crystal & symmetry & system & method & remark & result \\
\hline
C2 Ge2 Pb1 Sn1 & Pmm2 & 2 + 2 superlattice & PBEsol & doubtful: the cells may differ in a second way, such as a distortion that only some of them made, so their differences needn't come from the stated change & formation energy 0.83 eV per atom \\
Mn3 Rh1 Ti4 & P4/mmm & - & PET-OMat-S (machine-learned potential) & - & formation energy -0.46 eV per atom \\
NbS & P-6m2 & - & RPA@r2SCAN & - & formation energy -1.12 eV per atom \\
As2 Cu2 Ge1 S2 Si1 & R3m & 2 + 2 superlattice & r²SCAN & - & formation energy -0.32 eV per atom \\
Co1 Rh1 Zr4 & P4/nmm & 2 + 2 superlattice & PBEsol & - & volume per atom 18.1 Å³ per atom \\
In2 Pt1 & Fm-3m & - & MS-B86bl & - & DOS within ~0.4 eV of E_F 0.375 states/eV per atom \\
Al2 Cu1 Li1 S4 & I-4 & - & HSE06 & - & density 2.748 g/cm³; mean nearest-neighbour (NN) spacing 2.287 Å; unit-cell parameter a 5.424 Å; unit-cell parameter c 10.38 Å; avg. distance from S to its 4 NNs 2.317 Å \\
CaMgSbI & - & sheet, two layers, turned 180°, I over Ca & HSEsol & - & E_vac − E_VBM 5.61 eV \\